tetragonal BaIr<sub>2</sub>Sb<sub>2</sub> in I4/mmm, No. 139 by HSE -> elastic constant C<sub>33</sub> 79.98 GPa, elastic constant C<sub>44</sub> 30.14 GPa, Poisson's ratio from the Hill-averaged bulk and shear moduli 0.283, longitudinal wave velocity of the polycrystalline aggregate 3.510 km/s, polycrystalline shear wave velocity 1.931 km/s, Debye temperature from elastic constants 220.3 K
monoclinic In<sub>2</sub>GaAlSb<sub>4</sub> in Cm, No. 8 by r²SCAN -> ΔH<sub>f</sub> -0.22 eV per atom
trigonal BaSrS<sub>2</sub>O<sub>8</sub> in P-3m1, No. 164 by r2SCAN+D3(BJ)-ATM -> volume per atom 16.8 Å³ per atom
trigonal BeCd<sub>2</sub>Se<sub>3</sub> in P3m1, No. 156 by GGA-PBEsol -> orientationally averaged effective hole mass (harmonic average) 0.262 m_0, Voigt–Reuss–Hill shear modulus 18.70 GPa, Hill Young's modulus E<sub>H</sub> 50.49 GPa, elastic constant C<sub>11</sub> 76.15 GPa, elastic constant C<sub>12</sub> 39.73 GPa
monoclinic Mg<sub>6</sub>TeS<sub>4</sub>Se in Cm, No. 8 by GLLB-SC -> electron effective mass 0.28 m_0
Sn2SSe3 in P-1 by r2SCAN+rVV10 -> computed band gap E<sub>g</sub> 0.71 eV
rhombohedral Mg<sub>2</sub>Cd<sub>3</sub>SSe<sub>4</sub> in R3m, No. 160, +1.5% isotropic strain within the (0001) plane by r²SCAN -> minimum optical phonon frequency ω<sub>min</sub> at the Γ point (imaginary modes negative) 27.09 cm-1, direction-averaged optical dielectric constant 5.355, n<sub>∞</sub> (orientational average) 2.314
B3P2Sb in Imm2 by r²SCAN -> computed band gap E<sub>g</sub> 0.72 eV
cubic Rb<sub>3</sub>SeO<sub>4</sub>F in P-43m, No. 215 by TASK -> electron effective mass 1.09 m_0
orthorhombic CoMo<sub>3</sub> in Immm, No. 71, uniaxial strain ε = -0.5% along [001] by DFT-LDA -> density of electronic states g(E) within roughly 0.2 eV on either side of the Fermi level 1.241 states/eV per atom, average Fermi velocity 2.977 10⁵ m/s, spin polarization near the Fermi level -21.38 %, maximum local spin moment 0.853 Bohr magnetons
Ti4TaV3Mn2 in Amm2, +1% uniaxial strain along [100] by HSE03+SOC -> density of electronic states g(E) within roughly 0.2 eV on either side of the Fermi level 0.886 states/eV per atom
RuIr3 in I4/mmm by vdW-DF-cx -> volume per atom 14.0 Å³ per atom
orthorhombic ScZnGaO<sub>4</sub> in Imma, No. 74 by GGA-PBEsol -> orientationally averaged effective hole mass (harmonic average) 1.315 m_0, Voigt–Reuss–Hill shear modulus 73.24 GPa, Hill Young's modulus E<sub>H</sub> 192.1 GPa, Poisson's ratio from the Hill-averaged bulk and shear moduli 0.312, longitudinal wave velocity of the polycrystalline aggregate 7.149 km/s
rhombohedral InAlPAs in R3m, No. 160 by GGA-PBEsol -> ΔH<sub>f</sub> -0.33 eV per atom
orthorhombic AgAu in Pmma, No. 51 by r2SCAN+SOC -> computed band gap E<sub>g</sub> 0.00 eV
tetragonal CuAlSnS<sub>4</sub> in I-4, No. 82 by MACE-MPA-0 (machine-learned potential) -> elastic constant C<sub>44</sub> 30.14 GPa, Poisson's ratio from the Hill-averaged bulk and shear moduli 0.262, longitudinal wave velocity of the polycrystalline aggregate 4.295 km/s, polycrystalline shear wave velocity 2.438 km/s, Debye temperature from elastic constants 286.9 K